CaMnF6 [C2/m], (010) surface, 5.7 Å film
functional: r2SCAN+rVV10
net magnetization: 0.38 μB/atom

In$_5$PtZr [P4/mmm], neutral C interstitial defect, 28 atoms per supercell, pure elements as reference
functional: DFT-r2SCAN
formation enthalpy: 2.70 eV